Calculated properties

With r2SCAN, we obtain for Ba2PtSi (space group P2_1/m) an imaginary part of the interband dielectric function at 0.5 eV of 20, an imaginary part of the interband dielectric function at 0.75 eV of 16, an imaginary part of the interband dielectric function at 1 eV of 17, an imaginary part of the interband dielectric function at 1.25 eV of 15, an imaginary part of the interband dielectric function at 1.5 eV of 15 and an imaginary part of the interband dielectric function at 2 eV of 11.
With r2SCAN + spin-orbit coupling, we obtain for CaAg4Cl6 (space group Cm) a spin-splitting energy ΔE (VB) of 36 meV, a spin-splitting coefficient αVB of 0.13 eV Å and a spin-orbit-induced spin splitting in the conduction band of 0.00 meV.
With r2SCAN, we obtain for Sr3CuGa2 (space group Pnma) a Sr-4d N(EF) per eV per Sr atom of 0.52, a Cu-3d N(EF) per eV per Cu atom of 0.13, a Ga-4s N(EF) per eV per Ga atom of 0.016 and a Ga-4p N(EF) per eV per Ga atom of 1.21.
With r2SCAN, we obtain for NiIn3Sn (space group C2/m) a reflectance (λ = 450 nm) of 71 %, a reflectance (λ = 550 nm) of 71 %, a reflectance (λ = 633 nm) of 73 % and a reflectance (λ = 650 nm) of 74 %.
With r2SCAN, we obtain for BiIrO4 (space group C2/c) a G-modulus of 67.0 GPa, a tensile modulus of 167 GPa, a Poisson ratio of 0.24, a density of 10.4 g cm⁻³, a bulk modulus (K) of 97.7 GPa and an elastic anisotropy (universal index) of 1.9.
Calculations on HfTiCSb (space group P6_3mc) with r2SCAN yield a reflectance (λ = 450 nm) of 40 %, a reflectance (λ = 550 nm) of 54 %, a reflectance (λ = 633 nm) of 55 % and a reflectance (λ = 650 nm) of 54 %.
Calculations on RbCeCoO4 (space group P21/m) with r2SCAN+U yield a magnetic moment of 0.00 Bohr magnetons per atom.
Calculations on Ca5Pt4 (space group C2/m) with r2SCAN yield a ΔEf of -0.91 eV per atom.